Nb2CAs MAX phase (P63/mmc) was studied in r²SCAN, where its phonon cutoff frequency equals 600 1/cm, its phonon band centre equals 285 1/cm, its first-moment Debye temperature equals 547 K, its largest gap in the vibrational density of states (VDOS) equals 225 1/cm, its phonon zero-point energy EZP equals 53.0 meV atom⁻¹ and its mass-specific isochoric heat capacity at 298 K equals 0.306 kJ/(kg K). As measured, Nb2CAs (P63/mmc) has a Debye temperature of 520 K (211 MAX phase, calorimetric).